DFT results

With rev-vdW-DF2//r2SCAN+rVV10, we obtain for the etch step (*O)3SnF + HF(g) → (*O)2SnF2···*OH (HF adding across the Sn-O back bond; Sn in place of the reacting Si atom) on α-cristobalite SiO2(101) at a single-silanol coverage of 4.9 groups/nm² (periodic slab with a lateral area of 1.63 nm²) (remark: not checked against measurements; a lower adsorbed state, with the proton already passed, may exist) an E_ads = E(surface + reactant) − E(surface) − E(reactant) of -0.57 eV.

With r2SCAN+rVV10, we obtain for the etch step H2O2(g) → OH (on the site's neighbour Si) + OH (on the site's own Si), with the surface's Si-Si parted (the first reaction of H2O2 near the Si-O back bond of (*O)2(*SiH)SiH; O inserted in two of its back bonds) on Si(100)-(2×1), with one H on each dimer atom (1.18 nm² cell) (remark: not checked against measurements) an E_ads = E(surface + reactant) − E(surface) − E(reactant) of -0.34 eV and a relative energy of the product (separated reactants = 0) of -6.04 eV.